Calculated properties

the aqueous cleavage of the Si-Si bond of Si(OSiH3)2(SiH3)-SiH3 (a cluster model of silicon under its native oxide) by F⁻ (3 further explicit waters, etchant at 1 mol/L, associative path) was studied in ωB97M-V/SMD//B3LYP-D4 (remark: this method missed its lab check; the change with temperature is unreliable; rough, as its top isn't a saddle), where its effective activation Gibbs energy at 80 °C (maximum rise above the lowest preceding minimum, reactants included) equals 81.9 kJ/mol and its decadic logarithm of the Eyring–Polanyi rate per bond in s⁻¹ at 80 °C with etchant at 1 mol dm⁻³ equals 0.7.
Within ωB97M-V/SMD//B3LYP-D4, the aqueous cleavage of the Si-O bond of Si(OH)3-OB(OH)3⁻ (a cluster model of borosilicate glass) by water (3 further explicit waters, in pure water, associative path) (remark: this method missed its lab check; the change with temperature is unreliable) is found to have an effective activation Gibbs energy at 80 °C (maximum rise above the lowest preceding minimum, reactants included) of 114.6 kJ/mol, a log10 k (Eyring, per bond, k in s⁻¹, 80 °C, pure water) of -4.1, an effective activation Gibbs energy at 160 °C (maximum rise above the lowest preceding minimum, reactants included) of 132.1 kJ/mol and a log10 k (Eyring, per bond, k in s⁻¹, 160 °C, pure water) of -3.0.
Ge–H bond cleavage in the germanium cluster model GeH(GeH3)2-H by HF2⁻ in aqueous solution (no further explicit waters, etchant at 1 mol/L, direct path with no adduct) was studied in ωB97M-V/SMD//B3LYP-D4 (remark: this method missed its lab check; the change with temperature is unreliable; with so few waters the separated reactants lie too high, so the etchant seems too reactive; ωB97M-V's barriers for Ge and SiGe are far above those from measured etch rates), where its effective activation Gibbs energy at 80 °C (maximum rise above the lowest preceding minimum, reactants included) equals 131.7 kJ/mol and its decadic logarithm of the Eyring–Polanyi rate per bond in s⁻¹ at 80 °C with etchant at 1 mol dm⁻³ equals -6.6.
the breaking of the W-O bond in a cluster model of WO3, WO2(OH)-OWO2OH, on reaction with OH⁻ in the aqueous phase (no further explicit waters, etchant at 1 mol/L, hydrolysis) was studied in ωB97M-V/SMD//B3LYP-D4 (remark: this method missed its lab check; the change with temperature is unreliable; the metal has fewer neighbors than in many solids, so may react far more easily than its film; the metal may hold too few waters; with so few waters the separated reactants lie too high, so the etchant seems too reactive; ωB97M-V's barriers on metals are below measured ones; forms with a further bridge, which can be much lower, were left out), where its effective activation Gibbs energy at 80 °C (maximum rise above the lowest preceding minimum, reactants included) equals 17.3 kJ/mol and its decadic logarithm of the Eyring–Polanyi rate per bond in s⁻¹ at 80 °C with etchant at 1 mol dm⁻³ equals 10.3.
Within ωB97M-V/SMD//B3LYP-D4, the aqueous cleavage of the Si-O bond of Si(OH)3-OPO(OH)2 (a cluster model of phosphosilicate glass) by HF with H3O⁺ (3 further explicit waters, etchant at 1 mol/L, its parts already together, associative path) (remark: this method missed its lab check; the change with temperature is unreliable) is found to have an effective activation Gibbs energy at 80 °C (maximum rise above the lowest preceding minimum, reactants included) of 43.9 kJ/mol and a per-bond log10 TST rate (rate in s⁻¹) for 1 M preassociated etchant at T = 80 °C of 6.4.
the aqueous cleavage of the Si-N bond of Si(NH2)3-N(SiH3)2 (a cluster model of silicon nitride) by HO2⁻ (keeping its O-O bond) (3 further explicit waters, etchant at 1 mol/L, associative path) was studied in ωB97M-V/SMD//B3LYP-D4 (remark: this method missed its lab check; the change with temperature is unreliable; ωB97M-V's Si-N barriers are far below those from measured etch rates), where its effective activation Gibbs energy at 80 °C (maximum rise above the lowest preceding minimum, reactants included) equals 84.6 kJ/mol and its decadic logarithm of the Eyring–Polanyi rate per bond in s⁻¹ at 80 °C with etchant at 1 mol dm⁻³ equals 0.3.
Within ωB97M-V/SMD//B3LYP-D4, aqueous-phase scission of the silicon–oxygen bond in SiF3-OSi(OH)2F (a molecular model for SiO2) by the F⁻ ion (3 further explicit waters, etchant at 1 mol/L, associative path) (remark: this method missed its lab check; the change with temperature is unreliable) is found to have an effective activation Gibbs energy at 80 °C (maximum rise above the lowest preceding minimum, reactants included) of 48.1 kJ/mol and a decadic logarithm of the Eyring–Polanyi rate per bond in s⁻¹ at 80 °C with etchant at 1 mol dm⁻³ of 5.7.
the aqueous cleavage of the Ga-O bond of Ga(OH)2(H2O)-OIn(OH)2(H2O) (a cluster model of an oxide of In, Ga, Zn or Sn, such as IGZO or ITO) by HF with H3O⁺ (3 further explicit waters, etchant at 1 mol/L, its parts already together, a path on which the metal first binds the new group) was studied in ωB97M-V/SMD//B3LYP-D4 (remark: this method missed its lab check; the change with temperature is unreliable; the metal has fewer neighbors than in many solids, so may react far more easily than its film; the metal may hold too few waters; ωB97M-V's barriers on metals are below measured ones; forms with a further bridge, which can be much lower, were left out), where its effective activation Gibbs energy at 80 °C (maximum rise above the lowest preceding minimum, reactants included) equals 58.0 kJ/mol and its per-bond log10 TST rate (rate in s⁻¹) for 1 M preassociated etchant at T = 80 °C equals 4.3.
Within ωB97M-V/SMD//B3LYP-D4, the breaking of the Si-Ge bond in a cluster model of SiGe, SiF3-GeH3, on reaction with OH⁻ in the aqueous phase (3 further explicit waters, etchant at 1 mol/L, associative path) (remark: this method missed its lab check; the change with temperature is unreliable; ωB97M-V's barriers for Ge and SiGe are far above those from measured etch rates) is found to have an effective activation Gibbs energy at 80 °C (maximum rise above the lowest preceding minimum, reactants included) of 52.3 kJ/mol and a decadic logarithm of the Eyring–Polanyi rate per bond in s⁻¹ at 80 °C with etchant at 1 mol dm⁻³ of 5.1.
Within ωB97M-V/SMD//B3LYP-D4, H3PO4-assisted hydrolysis of the Si-Br bond of Si(SiH3)3-Br (cluster model of halogen-etched Si) in water (3 further explicit waters, etchant at 1 mol/L, associative path) (remark: this method missed its lab check; the change with temperature is unreliable; rough, as its top isn't a saddle) is found to have an effective activation Gibbs energy at 80 °C (maximum rise above the lowest preceding minimum, reactants included) of 47.9 kJ/mol, a decadic logarithm of the Eyring–Polanyi rate per bond in s⁻¹ at 80 °C with etchant at 1 mol dm⁻³ of 5.8, an effective activation Gibbs energy at 160 °C (maximum rise above the lowest preceding minimum, reactants included) of 62.4 kJ/mol and a decadic logarithm of the Eyring–Polanyi rate per bond in s⁻¹ at 160 °C with etchant at 1 mol dm⁻³ of 5.4.
the aqueous cleavage of the Si-N bond of Si(OPO(OH)2)(OH)2-NHSiH3 (a cluster model of nitride in phosphoric acid) by water (3 further explicit waters, in pure water, associative path) was studied in ωB97M-V/SMD//B3LYP-D4 (remark: this method missed its lab check; the change with temperature is unreliable; ωB97M-V's Si-N barriers are far below those from measured etch rates), where its effective activation Gibbs energy at 80 °C (maximum rise above the lowest preceding minimum, reactants included) equals 34.0 kJ/mol, its log10 k (Eyring, per bond, k in s⁻¹, 80 °C, pure water) equals 7.8, its effective activation Gibbs energy at 160 °C (maximum rise above the lowest preceding minimum, reactants included) equals 36.0 kJ/mol and its log10 k (Eyring, per bond, k in s⁻¹, 160 °C, pure water) equals 8.6.
the aqueous cleavage of the Ge-H bond of Ge(SiH3)(OH)2-H (a cluster model of SiGe) by water (3 further explicit waters, in pure water, associative path) was studied in ωB97M-V/SMD//B3LYP-D4 (remark: this method missed its lab check; the change with temperature is unreliable; ωB97M-V's barriers for Ge and SiGe are far above those from measured etch rates), where its effective activation Gibbs energy at 80 °C (maximum rise above the lowest preceding minimum, reactants included) equals 151.3 kJ/mol, its log10 k (Eyring, per bond, k in s⁻¹, 80 °C, pure water) equals -9.5, its effective activation Gibbs energy at 160 °C (maximum rise above the lowest preceding minimum, reactants included) equals 164.9 kJ/mol and its log10 k (Eyring, per bond, k in s⁻¹, 160 °C, pure water) equals -6.9.